Computed values

An O atom (neighbours Zn at 1.93 Å (which has 4 O), In at 2.11 Å (5 O), In at 2.14 Å (5 O); H at 2.25 Å; 2.25 Å from the defect) at interstitial H (charge 0; as H on metal; nearest metals Zn at 1.7 Å, In at 2.5 Å, In at 2.7 Å, Zn at 2.9 Å and In at 3.1 Å) in a-InGaZnO (In:Ga:Zn = 4:1:1) was studied in LAK on r2SCAN geometries (remark: a learned potential made the glass; the structure isn't a minimum in HSE06; this form is never the stable one in HSE06), where its l = 0 component of the spin population in the atom's PAW augmentation sphere equals 0.007 electrons and its p-projected spin density integrated over the atomic PAW sphere equals 0.171 electrons. C adatom layer on IrAl(110) terminated by both Al and Ir atoms (in-plane cell area 1.02 nm²) was studied in RPBE//rev-vdW-DF2 (remark: not checked against measurements; the surface itself rearranges; at best metastable in rev-vdW-DF2), where its E$_f$ per adsorbate at 7.8 nm⁻² (average, referenced to CH$_4$(g) and H$_2$(g)) equals 3.33 eV. F in an interstitial position adjacent to N at a substitutional site in diamond cubic elemental silicon (charge 0, C1 but nearly Cs symmetry, local vibrational mode: the 3rd highest of 3) was studied in RPBE at r2SCAN's lattice, where its harmonic vibrational frequency (64-site supercell, single k-point) equals 645 cm⁻¹. Mo-doped SnO$_2$ (P42/mnm, 3.12% of Sn sites substituted, 8.6×10²⁰ cm⁻³) (regularly spaced neutral dopants, constrained to the pristine r2SCAN cell, no SO coupling) was studied in DFT (r2SCAN) (remark: not checked against measurements; dopant states pin the Fermi level, so the carrier count is an estimate), where its zone-folding-corrected conduction-band group velocity relative to the undoped band's, at the Fermi level that one electron per dopant would give equals 0.97, its conduction-band spectral weight after unfolding, at the energy one electron per impurity atom would reach equals 97 %, its projection of the conduction band onto Mo atoms at the Fermi energy for one electron per dopant atom equals 0.6 % and its replaced-atom character of the undoped conduction band at the energy corresponding to a filling of one electron per dopant equals 1.7 %.